Compound & Symmetry & System & Method & Remark & Result & experiment \\
\hline
cubic aluminum phosphide & - & - & DFT-r2SCAN & - & formation energy -0.74 eV/atom & formation enthalpy = -39.3 kcal/mol (298 K) \\
orthorhombic Ba2Cu3Sn5(321) surface & Ibam & - & DFT-r2SCAN & - & surface formation energy 0.65 J m⁻² & - \\
orthorhombic Sc4CP2 & Pbam & wavelength: 633, thickness: 10 & DFT-PBEsol & - & spectrally averaged (400–700 nm) volume-normalised absorption of a small nanosphere in water 10.4 μm² per μm³; spectrally averaged (700–1350 nm) volume-normalised absorption of a small nanosphere in water 5.3 μm² per μm³; ⟨ε2^inter⟩ (λ = 800–2500 nm) 5.9 & - \\
orthorhombic Y2NiIn2Sn4(150) surface & Cmmm & without spin polarization & DFT-r2SCAN & - & surface formation energy 0.89 J m⁻² & - \\
cubic ordered In0.25Al0.75As(331) surface & P-43m & - & DFT-r2SCAN & may be polar & surface formation energy 0.95 J m⁻² & - \\
hexagonal HfSe & P-6m2 & - & G₀W₀@r²SCAN & - & Fermi-level band narrowing in r2SCAN-based single-shot GW -5 %; width of the occupied bands in r²SCAN-based single-shot GW 9.21 eV; quasiparticle renormalization factor Z at EF from G₀W₀ on top of r²SCAN 0.741 & - \\
monoclinic Hf2NbMn3 & P2_1/m & - & DFT-r2SCAN & - & volume 15.5 Å3/atom & - \\
tetragonal Ca3AlSbO7 & I4mm & - & HSE06 with spin-orbit coupling & - & HSE06 spin-splitting energy ΔE at the CBM 0.000 meV; HSE06+SOC band gap 3.74 eV; HSE06 spin splitting at the valence band maximum 0.000 meV; HSE06 valence-band-edge Rashba constant 0.00 eV Å; Rashba spin-orbit coupling parameter at the bottom of the conduction band in HSE06 0.0249 eV Å; Eg^dir − Eg (HSE06+SOC) 0.60 eV & - \\
chalcopyrite TlAgSe2 & I-42d & - & r²SCAN+rVV10 & - & calculated E_gap 0.00 eV & TlAgSe2 (phase not stated): band gap = 0.7 eV \\
CdRh2O4 & Fd-3m & - & DFT-r2SCAN & - & lattice thermal conductivity along the a axis at 300 K from the Boltzmann transport equation with r2SCAN 25.14 W/m·K; κph(300 K) parallel to b from the Peierls–Boltzmann equation at the r²SCAN level 25.14 W/m·K; lattice thermal conductivity along the c axis at 300 K (BTE, r2SCAN) 25.14 W/m·K; phonon MFP at 50% of cumulative κL at 300 K from the Boltzmann transport equation with r2SCAN 117.6 nm; directionally averaged lattice thermal conductivity κl at 300 K for a monoisotopic composition (Peierls–Boltzmann equation, r2SCAN) 25.45 W/m·K; 4-phonon to total scattering rate ratio for heat-carrying modes (phonon BTE, r2SCAN, 300 K) 4.0 % & - \\
orthorhombic Ba5Bi3O & Pnma & - & r²SCAN+rVV10 & - & modulus of rigidity (G) 13 GPa; Young's modulus E 34 GPa & - \\
orthorhombic Ba2ZnS3(001) surface & Pnma & - & DFT-r2SCAN & - & surface formation energy 0.50 J m⁻² & - \\